## LaPd2In2 in P2_1/m, No. 11
r2SCAN results
mean Bader atomic volume of lanthanum: 23.9 Å³
mean Bader atomic volume of palladium: 23.5 Å³
mean Bader atomic volume of indium: 22.0 Å³

## SrTm2O4 in Pnma, No. 62
r2SCAN results
mean Bader atomic volume of strontium: 16.0 Å³
mean Bader atomic volume of thulium: 12.2 Å³
mean Bader atomic volume of oxygen: 14.3 Å³

## GdYPt2Ga4 in Amm2
r2SCAN results
mean Bader atomic volume of gadolinium: 17.0 Å³
mean Bader atomic volume of yttrium: 15.1 Å³
mean Bader atomic volume of platinum: 24.4 Å³
mean Bader atomic volume of gallium: 16.7 Å³

## C14H18N2O4S in P-1, No. 2
r²SCAN+rVV10 results
mean Bader atomic volume of carbon: 9.4 Å³
mean Bader atomic volume of hydrogen: 5.9 Å³
mean Bader atomic volume of oxygen: 16.6 Å³
mean Bader atomic volume of nitrogen: 12.3 Å³
mean Bader atomic volume of sulfur: 7.0 Å³